rhombohedral ordered SnS0.25Se0.75 (R-3m), -1.2% [1-100] uniaxial strain by DFT-PBEsol (remark: without LO-TO splitting) → top optical phonon 203 cm-1
orthorhombic Zn2Mg3Cu (Amm2) by DFT-PBEsol (remark: without LO-TO splitting) → top optical phonon 300 cm-1
tetragonal Cu2Mg2Ba (I4/mmm) by DFT-PBEsol (remark: without LO-TO splitting) → top optical phonon 249 cm-1
tetragonal CoRh2Sb by SevenNet-l3i5 (machine-learned potential) (remark: without LO-TO splitting) → top optical phonon 183 cm-1
orthorhombic GaFe5 (Cmmm) by DFT-PBEsol (remark: without LO-TO splitting) → top optical phonon 318 cm-1
trigonal AlSCl (P3m1), uniaxially strained by +1.5% along [1-100], zero transverse strain by rVV10 (remark: without LO-TO splitting) → top optical phonon 550 cm-1
rhombohedral Al5Ga2As5Sb2 (R3m) by DFT-r2SCAN (remark: without LO-TO splitting) → top optical phonon 380 cm-1
orthorhombic MgSe2 (Pnnm) by DFT-PBEsol (remark: without LO-TO splitting) → top optical phonon 273 cm-1
tetragonal ordered ZrRhAs0.5P0.5 (P-4m2) by DFT-PBEsol (remark: without LO-TO splitting) → top optical phonon 282 cm-1
In2GaPSb2 (P3m1) by MACE-MPA-0 (machine-learned potential) (remark: without LO-TO splitting) → top optical phonon 311 cm-1
L10 ZnPt (P4/mmm) by DFT-HSE06 (remark: without LO-TO splitting) → top optical phonon 196 cm-1
hexagonal Sc2N (P63mc) by PET-OMat-S (machine-learned potential) (remark: without LO-TO splitting) → top optical phonon 456 cm-1